First-principles data

compound & space group & theory & remark & energy relative to the composition-weighted average of In$_2$AlP$_2$Sb and In$_2$GaP$_2$Sb in their Imm2 forms [meV atom⁻¹] \\
\hline
In$_4$AlGaP$_4$Sb$_2$ & Cm & LAK & doubtful: it includes the strain energy of another functional's geometry & -0.020 \\